{"formula": "Al6Co2Pt", "sg": "P4/mmm", "case": "pressure: 4 GPa", "xc": "DFT (PBE)", "D(E) averaged from about 0.2 eV below to about 0.2 eV above EF [states/eV per atom]": 0.499}
{"formula": "CdO2Sn", "sg": "P4mm", "case": "pressure: 3 GPa", "xc": "DFT-LDA", "cell volume per atom [Å^3/atom]": 15.1}
{"formula": "KO6Ti2Y", "sg": "P4/mmm", "xc": "r2SCAN meta-GGA", "theoretical VBM–CBM gap [eV]": 2.15}
{"formula": "CdSe2Sn", "sg": "P4mm", "xc": "MACE-MPA-0 (machine-learned potential)", "remark": "doubtful: it includes the strain energy of another functional's geometry", "formation enthalpy [eV atom⁻¹]": -0.26}